Relaxed structures from a DFT study of interstitial Ni at the threading edge (a-type) dislocation in GaN (P63mc)

They can include metastable forms and reference structures, such as a clean host or a free molecule. Learned potentials proposed many of the starting structures, and made any amorphous part.

The defect in the perfect supercell (Ga336N336Ni), relaxed in r2SCAN:
673
Lattice="17.5099 -19.2996 0 20.6935 19.2996 0 0 0 10.3674" pbc="T T T"
Ga 19.231 -14.731 0.04
Ga 14.291 -11.906 0
Ga 17.549 -11.835 0.04
Ga 33.413 -0.946 0
Ga 31.815 1.826 0.002
Ga 34.981 1.773 0.005
Ga 30.21 4.596 0.001
Ga 33.344 4.596 0.006
Ga 15.642 -14.835 0.169
N 17.507 -17.474 1.95
N 22.303 -14.701 1.946
N 20.71 -11.939 1.94
N 23.89 -11.942 1.945
N 9.546 -9.188 1.949
N 12.727 -9.184 1.949
N 15.917 -9.184 1.943
N 19.112 -9.179 1.946
N 22.296 -9.183 1.946
N 25.477 -9.187 1.947
N 7.957 -6.433 1.948
N 11.139 -6.429 1.948
N 14.324 -6.429 1.947
N 17.512 -6.429 1.947
N 20.701 -6.426 1.947
N 23.883 -6.429 1.947
N 27.065 -6.432 1.948
N 30.246 -6.436 1.949
N 6.368 -3.677 1.948
N 9.55 -3.675 1.948
N 12.734 -3.674 1.948
N 15.919 -3.674 1.947
N 19.103 -3.673 1.948
N 22.289 -3.672 1.948
N 25.471 -3.674 1.949
N 28.652 -3.678 1.95
N 1.594 -0.928 1.948
N 4.778 -0.923 1.947
N 7.961 -0.919 1.947
N 11.144 -0.918 1.947
N 14.327 -0.918 1.948
N 17.511 -0.917 1.948
N 20.694 -0.917 1.948
N 23.877 -0.917 1.949
N 36.608 -0.927 1.949
N 3.189 1.834 1.941
N 6.373 1.838 1.946
N 9.556 1.838 1.947
N 12.738 1.838 1.947
N 15.92 1.839 1.948
N 19.102 1.839 1.948
N 22.283 1.839 1.949
N 7.971 4.597 1.947
N 11.15 4.596 1.947
N 14.33 4.596 1.948
N 17.511 4.596 1.948
N 20.692 4.596 1.949
N 23.872 4.596 1.95
N 9.56 7.354 1.947
N 12.74 7.353 1.948
N 15.921 7.352 1.948
N 19.102 7.352 1.949
N 22.283 7.353 1.949
N 25.464 7.353 1.95
N 11.148 10.11 1.948
N 14.329 10.108 1.948
N 17.511 10.108 1.949
N 20.693 10.109 1.949
N 23.875 10.109 1.949
N 27.058 10.11 1.949
N 15.919 12.863 1.949
N 19.102 12.864 1.949
N 22.285 12.864 1.949
N 25.468 12.865 1.949
N 17.509 15.618 1.95
N 20.693 15.619 1.949
N 23.878 15.619 1.948
N 15.852 -14.738 2.049
N 19.124 -14.708 1.971
N 11.132 -11.946 1.95
N 14.312 -11.942 1.953
N 17.517 -11.928 1.972
N 31.834 -3.683 1.95
N 27.058 -0.919 1.95
N 30.24 -0.924 1.952
N 33.42 -0.933 1.953
N 25.465 1.839 1.95
N 28.645 1.837 1.952
N 31.825 1.832 1.956
N 35.001 1.819 1.957
N 27.051 4.596 1.951
N 30.226 4.596 1.953
N 33.4 4.59 1.958
N 28.645 7.354 1.95
Ga 17.516 -15.633 2.577
Ga 20.721 -15.633 2.595
Ga 12.721 -12.867 2.592
Ga 15.911 -12.853 2.584
Ga 19.118 -12.858 2.579
Ga 22.299 -12.863 2.583
Ga 11.138 -10.106 2.589
Ga 14.323 -10.098 2.585
Ga 17.515 -10.083 2.596
Ga 20.703 -10.101 2.583
Ga 23.886 -10.105 2.585
Ga 27.067 -10.108 2.586
Ga 9.549 -7.35 2.587
Ga 28.654 -7.353 2.587
Ga 12.732 -7.346 2.588
Ga 15.918 -7.346 2.585
Ga 19.108 -7.342 2.587
Ga 22.291 -7.346 2.586
Ga 25.473 -7.35 2.586
Ga 4.777 -4.597 2.587
Ga 7.96 -4.595 2.587
Ga 11.142 -4.592 2.587
Ga 14.326 -4.592 2.586
Ga 17.511 -4.591 2.586
Ga 20.697 -4.589 2.587
Ga 23.879 -4.592 2.587
Ga 27.061 -4.596 2.588
Ga 30.242 -4.6 2.589
Ga 3.187 -1.843 2.587
Ga 6.37 -1.839 2.586
Ga 9.553 -1.837 2.586
Ga 12.736 -1.836 2.586
Ga 15.919 -1.836 2.586
Ga 19.102 -1.836 2.587
Ga 22.285 -1.835 2.587
Ga 25.467 -1.837 2.588
Ga 28.648 -1.841 2.59
Ga 31.828 -1.848 2.591
Ga 35.017 -1.846 2.59
Ga 1.6 0.912 2.582
Ga 4.781 0.916 2.584
Ga 7.964 0.919 2.585
Ga 11.146 0.919 2.586
Ga 14.328 0.92 2.586
Ga 17.511 0.92 2.587
Ga 20.692 0.92 2.587
Ga 23.874 0.92 2.588
Ga 27.054 0.918 2.59
Ga 30.233 0.913 2.592
Ga 33.409 0.9 2.597
Ga 36.605 0.91 2.589
Ga 6.382 3.676 2.586
Ga 9.56 3.676 2.586
Ga 12.74 3.676 2.587
Ga 15.921 3.676 2.587
Ga 19.101 3.676 2.587
Ga 22.282 3.677 2.588
Ga 25.461 3.676 2.589
Ga 28.638 3.675 2.592
Ga 31.808 3.67 2.598
Ga 7.969 6.435 2.586
Ga 11.149 6.433 2.586
Ga 14.33 6.433 2.587
Ga 17.511 6.433 2.587
Ga 20.693 6.433 2.588
Ga 23.874 6.434 2.588
Ga 27.054 6.434 2.589
Ga 30.235 6.435 2.591
Ga 12.738 9.19 2.587
Ga 15.92 9.189 2.587
Ga 19.102 9.19 2.588
Ga 22.284 9.19 2.588
Ga 25.466 9.191 2.588
Ga 28.649 9.192 2.589
Ga 14.328 11.945 2.588
Ga 17.511 11.945 2.588
Ga 20.694 11.946 2.588
Ga 23.877 11.947 2.587
Ga 27.06 11.948 2.588
Ga 15.917 14.7 2.589
Ga 19.102 14.701 2.588
Ga 22.286 14.702 2.587
Ga 20.694 17.457 2.587
Ga 14.256 -15.663 2.65
N 17.513 -15.627 4.529
N 20.713 -15.63 4.537
N 12.724 -12.871 4.541
N 15.916 -12.861 4.533
N 19.114 -12.859 4.525
N 22.296 -12.865 4.535
N 11.14 -10.109 4.542
N 14.325 -10.101 4.535
N 17.513 -10.091 4.539
N 20.7 -10.102 4.535
N 23.883 -10.106 4.538
N 27.065 -10.109 4.539
N 9.55 -7.351 4.54
N 25.472 -7.35 4.539
N 28.654 -7.353 4.54
N 12.733 -7.348 4.54
N 15.918 -7.347 4.539
N 19.106 -7.344 4.539
N 22.29 -7.347 4.538
N 4.777 -4.597 4.54
N 7.96 -4.595 4.54
N 11.143 -4.593 4.54
N 14.327 -4.592 4.539
N 17.511 -4.591 4.539
N 20.696 -4.59 4.539
N 23.878 -4.592 4.54
N 27.06 -4.595 4.541
N 30.242 -4.598 4.542
N 3.187 -1.841 4.539
N 6.37 -1.84 4.539
N 9.553 -1.837 4.539
N 12.736 -1.837 4.539
N 15.919 -1.836 4.539
N 19.102 -1.836 4.54
N 22.285 -1.835 4.54
N 25.467 -1.837 4.541
N 28.648 -1.84 4.542
N 31.829 -1.845 4.544
N 35.017 -1.843 4.543
N 1.599 0.914 4.532
N 4.781 0.916 4.537
N 7.964 0.918 4.538
N 11.146 0.919 4.539
N 14.329 0.919 4.539
N 17.511 0.92 4.54
N 20.693 0.92 4.54
N 23.874 0.92 4.541
N 27.055 0.918 4.543
N 30.236 0.915 4.545
N 33.416 0.909 4.549
N 36.601 0.913 4.539
N 6.379 3.675 4.538
N 9.559 3.676 4.539
N 12.74 3.676 4.539
N 15.921 3.676 4.54
N 19.102 3.676 4.54
N 22.283 3.677 4.541
N 25.463 3.676 4.542
N 28.642 3.674 4.544
N 31.82 3.672 4.55
N 7.967 6.434 4.538
N 11.149 6.433 4.539
N 14.33 6.433 4.54
N 17.511 6.433 4.54
N 20.693 6.433 4.541
N 23.875 6.434 4.541
N 27.056 6.434 4.542
N 30.238 6.433 4.544
N 12.738 9.19 4.54
N 15.92 9.19 4.54
N 19.102 9.19 4.541
N 22.285 9.19 4.541
N 25.467 9.191 4.541
N 28.65 9.191 4.542
N 14.327 11.946 4.541
N 17.511 11.946 4.541
N 20.694 11.947 4.541
N 23.877 11.947 4.541
N 27.061 11.947 4.541
N 15.917 14.701 4.542
N 19.102 14.702 4.541
N 22.286 14.703 4.54
N 20.693 17.459 4.54
N 14.294 -15.642 4.575
Ga 17.51 -17.472 5.16
Ga 15.909 -14.71 5.153
Ga 19.117 -14.702 5.151
Ga 22.299 -14.703 5.177
Ga 11.136 -11.946 5.182
Ga 14.316 -11.942 5.165
Ga 17.519 -11.937 5.155
Ga 20.705 -11.941 5.17
Ga 23.886 -11.945 5.176
Ga 9.548 -9.189 5.18
Ga 12.732 -9.186 5.179
Ga 15.917 -9.184 5.181
Ga 19.11 -9.181 5.178
Ga 22.293 -9.185 5.176
Ga 25.475 -9.188 5.177
Ga 7.958 -6.432 5.179
Ga 11.141 -6.43 5.179
Ga 14.326 -6.43 5.178
Ga 17.512 -6.429 5.177
Ga 20.699 -6.427 5.177
Ga 23.881 -6.43 5.178
Ga 27.063 -6.433 5.179
Ga 30.245 -6.436 5.18
Ga 6.368 -3.677 5.178
Ga 9.551 -3.675 5.178
Ga 12.735 -3.674 5.178
Ga 15.919 -3.674 5.178
Ga 19.103 -3.673 5.178
Ga 22.287 -3.673 5.178
Ga 25.47 -3.675 5.179
Ga 28.651 -3.678 5.18
Ga 31.834 -3.682 5.181
Ga 1.594 -0.923 5.177
Ga 4.779 -0.921 5.177
Ga 7.961 -0.919 5.178
Ga 11.144 -0.918 5.178
Ga 14.328 -0.918 5.178
Ga 17.51 -0.918 5.178
Ga 20.693 -0.917 5.179
Ga 23.876 -0.918 5.18
Ga 27.058 -0.92 5.181
Ga 30.239 -0.923 5.182
Ga 33.422 -0.93 5.183
Ga 36.61 -0.925 5.181
Ga 3.189 1.834 5.179
Ga 6.372 1.837 5.176
Ga 9.555 1.838 5.177
Ga 12.737 1.838 5.178
Ga 15.919 1.839 5.178
Ga 19.101 1.839 5.179
Ga 22.283 1.839 5.18
Ga 25.464 1.838 5.181
Ga 28.645 1.836 5.183
Ga 31.826 1.833 5.186
Ga 35.01 1.819 5.198
Ga 7.969 4.596 5.177
Ga 11.149 4.596 5.178
Ga 14.33 4.595 5.178
Ga 17.511 4.596 5.179
Ga 20.692 4.596 5.179
Ga 23.873 4.596 5.18
Ga 27.052 4.596 5.181
Ga 30.23 4.596 5.184
Ga 33.406 4.596 5.199
Ga 9.558 7.353 5.177
Ga 12.739 7.352 5.178
Ga 15.92 7.352 5.179
Ga 19.102 7.352 5.179
Ga 22.283 7.353 5.18
Ga 25.465 7.353 5.18
Ga 28.647 7.354 5.181
Ga 11.146 10.109 5.178
Ga 14.329 10.108 5.179
Ga 17.511 10.108 5.179
Ga 20.694 10.109 5.179
Ga 23.876 10.11 5.18
Ga 27.059 10.11 5.18
Ga 15.919 12.864 5.18
Ga 19.102 12.864 5.18
Ga 22.285 12.865 5.179
Ga 25.469 12.866 5.179
Ga 17.509 15.619 5.181
Ga 20.694 15.621 5.179
Ga 23.879 15.621 5.178
N 17.509 -17.489 7.104
N 15.899 -14.717 7.096
N 19.133 -14.701 7.09
N 22.303 -14.701 7.128
N 11.133 -11.946 7.136
N 14.304 -11.937 7.109
N 17.527 -11.925 7.095
N 20.713 -11.937 7.119
N 23.891 -11.943 7.128
N 9.547 -9.188 7.133
N 12.729 -9.184 7.131
N 15.917 -9.186 7.134
N 19.113 -9.179 7.129
N 22.296 -9.183 7.128
N 25.477 -9.187 7.13
N 7.958 -6.433 7.132
N 11.14 -6.43 7.131
N 14.325 -6.43 7.131
N 17.512 -6.429 7.13
N 20.7 -6.425 7.13
N 23.883 -6.428 7.13
N 27.065 -6.432 7.132
N 30.246 -6.436 7.132
N 6.368 -3.677 7.131
N 9.551 -3.675 7.131
N 12.734 -3.674 7.131
N 15.919 -3.674 7.131
N 19.103 -3.673 7.131
N 22.289 -3.672 7.131
N 25.471 -3.674 7.132
N 28.653 -3.677 7.133
N 31.834 -3.682 7.133
N 1.595 -0.927 7.129
N 4.778 -0.922 7.13
N 7.961 -0.919 7.13
N 11.144 -0.918 7.131
N 14.328 -0.918 7.131
N 17.511 -0.917 7.131
N 20.694 -0.917 7.132
N 23.877 -0.917 7.132
N 27.059 -0.919 7.134
N 30.24 -0.923 7.135
N 33.422 -0.929 7.135
N 36.609 -0.927 7.134
N 3.188 1.835 7.132
N 6.373 1.837 7.13
N 9.555 1.838 7.13
N 12.738 1.838 7.131
N 15.92 1.839 7.131
N 19.102 1.839 7.132
N 22.284 1.839 7.133
N 25.465 1.839 7.133
N 28.646 1.837 7.135
N 31.827 1.833 7.139
N 35.01 1.825 7.147
N 7.971 4.597 7.129
N 11.15 4.596 7.13
N 14.33 4.596 7.131
N 17.511 4.596 7.132
N 20.692 4.596 7.132
N 23.873 4.596 7.133
N 27.052 4.596 7.134
N 30.231 4.596 7.136
N 33.411 4.594 7.148
N 9.56 7.354 7.13
N 12.74 7.353 7.131
N 15.921 7.352 7.132
N 19.102 7.352 7.132
N 22.283 7.353 7.133
N 25.465 7.353 7.133
N 28.646 7.354 7.134
N 11.148 10.11 7.131
N 14.329 10.108 7.132
N 17.511 10.108 7.132
N 20.693 10.109 7.132
N 23.876 10.109 7.133
N 27.058 10.11 7.133
N 15.919 12.863 7.133
N 19.102 12.864 7.133
N 22.285 12.864 7.132
N 25.469 12.865 7.132
N 17.509 15.618 7.134
N 20.694 15.619 7.132
N 23.879 15.619 7.131
Ga 17.537 -15.645 7.713
Ga 19.116 -12.86 7.742
Ga 15.913 -12.839 7.718
Ga 14.32 -15.627 7.762
Ga 20.708 -15.621 7.762
Ga 12.728 -12.863 7.773
Ga 22.299 -12.863 7.765
Ga 11.139 -10.106 7.771
Ga 14.322 -10.104 7.771
Ga 17.519 -10.1 7.763
Ga 20.704 -10.101 7.765
Ga 23.886 -10.105 7.767
Ga 27.067 -10.108 7.769
Ga 28.655 -7.353 7.771
Ga 9.549 -7.35 7.771
Ga 12.732 -7.347 7.769
Ga 15.919 -7.347 7.769
Ga 19.108 -7.342 7.768
Ga 22.291 -7.346 7.768
Ga 25.473 -7.35 7.769
Ga 4.777 -4.597 7.77
Ga 7.96 -4.595 7.77
Ga 11.142 -4.592 7.77
Ga 14.327 -4.592 7.77
Ga 17.511 -4.591 7.77
Ga 20.697 -4.589 7.769
Ga 23.879 -4.592 7.77
Ga 27.061 -4.595 7.771
Ga 30.242 -4.599 7.772
Ga 3.187 -1.843 7.769
Ga 6.37 -1.839 7.769
Ga 9.553 -1.837 7.77
Ga 12.736 -1.837 7.77
Ga 15.919 -1.836 7.77
Ga 19.102 -1.836 7.77
Ga 22.285 -1.835 7.771
Ga 25.467 -1.837 7.772
Ga 28.648 -1.841 7.773
Ga 31.83 -1.846 7.773
Ga 35.017 -1.845 7.773
Ga 1.595 0.913 7.77
Ga 4.781 0.917 7.768
Ga 7.964 0.919 7.769
Ga 11.146 0.919 7.769
Ga 14.328 0.92 7.77
Ga 17.511 0.92 7.77
Ga 20.692 0.92 7.771
Ga 23.874 0.92 7.772
Ga 27.055 0.918 7.773
Ga 30.235 0.914 7.775
Ga 33.415 0.907 7.776
Ga 36.612 0.913 7.771
Ga 6.381 3.676 7.767
Ga 9.56 3.676 7.769
Ga 12.74 3.676 7.77
Ga 15.921 3.676 7.77
Ga 19.102 3.677 7.771
Ga 22.282 3.677 7.771
Ga 25.462 3.676 7.772
Ga 28.641 3.675 7.773
Ga 31.818 3.672 7.776
Ga 7.969 6.435 7.768
Ga 11.149 6.433 7.769
Ga 14.33 6.433 7.77
Ga 17.511 6.433 7.771
Ga 20.693 6.433 7.771
Ga 23.874 6.434 7.772
Ga 27.055 6.434 7.773
Ga 30.236 6.434 7.773
Ga 12.738 9.19 7.77
Ga 15.92 9.189 7.771
Ga 19.102 9.19 7.771
Ga 22.284 9.19 7.771
Ga 25.467 9.191 7.772
Ga 28.649 9.192 7.772
Ga 14.327 11.945 7.771
Ga 17.511 11.945 7.771
Ga 20.694 11.946 7.771
Ga 23.877 11.947 7.771
Ga 27.06 11.948 7.771
Ga 15.917 14.7 7.772
Ga 19.102 14.701 7.771
Ga 22.287 14.702 7.771
Ga 20.695 17.457 7.769
Ni 17.222 -13.964 9.512
N 17.734 -15.769 9.652
N 20.779 -15.634 9.716
N 12.716 -12.867 9.729
N 22.32 -12.86 9.719
N 19.169 -12.83 9.704
N 15.893 -12.631 9.667
N 11.134 -10.104 9.725
N 14.304 -10.072 9.723
N 20.716 -10.085 9.719
N 23.891 -10.102 9.721
N 27.069 -10.108 9.722
N 17.539 -10.041 9.718
N 28.654 -7.353 9.723
N 9.548 -7.349 9.724
N 12.727 -7.335 9.722
N 15.918 -7.336 9.722
N 19.115 -7.323 9.72
N 22.295 -7.339 9.722
N 25.474 -7.348 9.723
N 4.78 -4.601 9.723
N 7.961 -4.595 9.723
N 11.141 -4.589 9.723
N 14.326 -4.588 9.723
N 17.511 -4.587 9.723
N 20.699 -4.582 9.722
N 23.88 -4.589 9.723
N 27.06 -4.595 9.724
N 30.24 -4.601 9.725
N 3.195 -1.854 9.722
N 31.823 -1.853 9.726
N 6.374 -1.842 9.722
N 9.554 -1.837 9.723
N 12.736 -1.835 9.723
N 15.919 -1.835 9.723
N 19.102 -1.834 9.723
N 22.286 -1.833 9.723
N 25.466 -1.837 9.725
N 28.646 -1.842 9.726
N 35.014 -1.847 9.726
N 1.614 0.88 9.723
N 4.791 0.909 9.721
N 7.969 0.917 9.722
N 11.149 0.919 9.723
N 14.329 0.92 9.723
N 17.511 0.921 9.723
N 20.692 0.921 9.724
N 23.873 0.92 9.725
N 27.052 0.917 9.726
N 30.228 0.911 9.728
N 33.394 0.886 9.728
N 36.602 0.907 9.728
N 34.885 3.604 9.725
N 6.404 3.672 9.719
N 9.568 3.675 9.721
N 12.743 3.676 9.723
N 15.922 3.676 9.723
N 19.102 3.677 9.724
N 22.281 3.677 9.724
N 25.459 3.676 9.725
N 28.63 3.672 9.726
N 31.785 3.664 9.728
N 7.977 6.435 9.721
N 11.153 6.433 9.722
N 14.331 6.433 9.723
N 17.512 6.433 9.724
N 20.693 6.433 9.724
N 23.873 6.434 9.725
N 27.053 6.434 9.726
N 30.231 6.433 9.727
N 12.739 9.19 9.723
N 15.92 9.189 9.724
N 19.102 9.19 9.724
N 22.284 9.19 9.724
N 25.466 9.191 9.725
N 28.648 9.191 9.725
N 14.327 11.945 9.724
N 17.511 11.945 9.724
N 20.694 11.945 9.724
N 23.877 11.946 9.724
N 27.061 11.946 9.724
N 15.916 14.699 9.725
N 19.101 14.7 9.725
N 22.286 14.7 9.724
N 20.694 17.452 9.723
Ga 17.529 -17.506 10.364
Ga 22.339 -14.698 10.359
Ga 11.125 -11.94 10.364
Ga 20.74 -11.921 10.354
Ga 23.902 -11.939 10.359
Ga 9.544 -9.186 10.363
Ga 12.719 -9.169 10.363
Ga 15.914 -9.174 10.354
Ga 19.131 -9.153 10.36
Ga 22.305 -9.175 10.36
Ga 25.48 -9.185 10.361
Ga 7.957 -6.432 10.363
Ga 11.137 -6.424 10.362
Ga 14.324 -6.424 10.361
Ga 17.513 -6.424 10.36
Ga 20.705 -6.416 10.361
Ga 23.885 -6.426 10.362
Ga 27.065 -6.432 10.362
Ga 30.245 -6.437 10.363
Ga 6.369 -3.678 10.362
Ga 9.55 -3.673 10.362
Ga 12.734 -3.672 10.362
Ga 15.919 -3.672 10.361
Ga 19.104 -3.671 10.361
Ga 22.29 -3.669 10.362
Ga 25.471 -3.674 10.363
Ga 28.651 -3.679 10.364
Ga 31.831 -3.687 10.365
Ga 1.603 -0.943 10.362
Ga 4.782 -0.926 10.36
Ga 7.963 -0.92 10.361
Ga 11.145 -0.918 10.361
Ga 14.328 -0.917 10.362
Ga 17.511 -0.917 10.362
Ga 20.694 -0.916 10.362
Ga 23.876 -0.916 10.363
Ga 27.056 -0.92 10.364
Ga 30.236 -0.927 10.366
Ga 36.61 -0.935 10.363
Ga 3.197 1.826 10.352
Ga 6.378 1.836 10.36
Ga 9.558 1.838 10.361
Ga 12.739 1.838 10.362
Ga 15.92 1.839 10.362
Ga 19.101 1.839 10.363
Ga 22.282 1.839 10.363
Ga 25.463 1.839 10.364
Ga 28.64 1.835 10.366
Ga 7.983 4.597 10.361
Ga 11.154 4.596 10.362
Ga 14.332 4.595 10.362
Ga 17.511 4.596 10.363
Ga 20.691 4.596 10.363
Ga 23.87 4.596 10.364
Ga 27.046 4.596 10.365
Ga 9.564 7.355 10.361
Ga 12.741 7.353 10.362
Ga 15.921 7.352 10.363
Ga 19.102 7.352 10.363
Ga 22.283 7.353 10.363
Ga 25.463 7.354 10.364
Ga 28.642 7.355 10.365
Ga 11.149 10.109 10.362
Ga 14.329 10.108 10.363
Ga 17.511 10.108 10.363
Ga 20.693 10.108 10.363
Ga 23.875 10.109 10.363
Ga 27.057 10.11 10.364
Ga 15.919 12.862 10.364
Ga 19.102 12.863 10.363
Ga 22.285 12.863 10.363
Ga 25.469 12.864 10.363
Ga 17.509 15.615 10.364
Ga 20.694 15.616 10.363
Ga 23.882 15.614 10.362
